Computed values

We ran PBEsol ΔSCF on r2SCAN+rVV10 geometries on a surface F atom (bonded to 2 Al; 0.1 Å below the adsorbate-free surface's top heavy atom) beside reacted HfCl4 (split into Cl3Hf (on F) and Cl (on Al)) on fluorinated α-Al₂O₃(1-102) surface with terminal and bridging F densities of 8.2 and 8.2 per nm² (adsorbed at a surface density of 0.82 × 10¹⁴ per cm²) (remark: its lab check passed, but had no case like this; the surface is metastable, as it has a lower form; other products may be lower) and found that its core-level F 1s binding energy (from the vacuum level of the adsorbate-free surface, calibrated to one measured line) is 696.37 eV. We ran r2SCAN ΔSCF on r2SCAN+rVV10 geometries on an F atom (bonded to Hf of the surface) of reacted XeF2 (split into Xe (with no bond to the surface) and 2 × F (on Hf)) on amorphous HfO₂ surface at a coverage of 6.7 F atoms per nm² (adsorbed at a surface density of 0.84 × 10¹⁴ per cm²) (remark: its lab check passed, but had no case like this; one small patch, and a learned potential made the glass; the surface is metastable, as it has a lower form; other products may be lower) and found that its core-level F 1s binding energy (from the vacuum level of the adsorbate-free surface, calibrated to one measured line) is 689.30 eV.